Formula	Space group	System	Theory	Result
lithium cyanate (LiOCN)	R3m	-	r²SCAN	cell volume per atom 10.8 Å³ per atom
NV⁻ in diamond with cap Si and back Si at (0, 0, −1)% strain, 1.15% ¹³C and 4.7% ²⁹Si	-	-	VASP (HSE06) and PyCCE	a_iso(¹³C) at C1 124 MHz; number of nuclear memories per center 0.409; free-induction decay time T2* 2.17 µs
Fe2 H15 La3	R3m	-	r²SCAN	density 4.76 g/cm³; cohesive energy Ec 3.25 eV atom⁻¹
Lu2Ni2In	Cmmm	(111) surface, no spin	r2SCAN+rVV10	E_vac − EF 3.86 eV